DFT results

trigonal Ti3NbAl2C2 in P3m1, (10-11) surface / DFT (r2SCAN) / surface energy σ: 2.32 J/m²
orthorhombic KTb2CuS4 in Cmcm, (130) surface / DFT (r2SCAN) / surface energy σ: 0.51 J/m²
monoclinic Lu8Y7FeO16(O2)8 in Cm, (120) surface / DFT (r2SCAN) / surface energy σ: 1.00 J/m²
monoclinic Sc5S6 in C2/m, (131) surface / r²SCAN+rVV10 / surface energy σ: 0.78 J/m²
rhombohedral Sc4Au3Al in R-3m, (01-12) surface / r²SCAN+rVV10 / surface energy σ: 1.59 J/m²
orthorhombic MgPd2 in Pnma, (010) surface / DFT (r2SCAN) / surface energy σ: 1.44 J/m²
tetragonal PdAu3 in I4/mmm, (110) surface / RPBE / surface energy σ: 0.81 J/m²
15R-ZnS in R3m, (11-20) surface / DFT (r2SCAN) / surface energy σ: 0.51 J/m²
orthorhombic Ti2Be2Ga in Cmmm, (001) surface / DFT (r2SCAN) / surface energy σ: 2.35 J/m²
tetragonal Ag16BiGa7B8S32 in I-4, (110) surface / DFT (r2SCAN) / surface energy σ: 0.29 J/m²
rhombohedral NaOCN in R3m, (01-12) surface / r²SCAN+rVV10 / surface energy σ: 0.28 J/m²
monoclinic PbZn31O16Se16 in C2, (11-1) surface / DFT (r2SCAN) / surface energy σ: 0.51 J/m²
orthorhombic Ag2BeSiO4 in Pca2_1, (201) surface / DFT (r2SCAN) (remark: may be polar) / surface energy σ: 0.80 J/m²
monoclinic Ti3SnO8 in P2/m, (102) surface / DFT (r2SCAN) / surface energy σ: 0.97 J/m²
tetragonal MgZrAl2 in P4/mmm, (100) surface / DFT (r2SCAN) / surface energy σ: 1.50 J/m²
orthorhombic UFeAl in Amm2, (111) surface / DFT (r2SCAN) / surface energy σ: 1.68 J/m²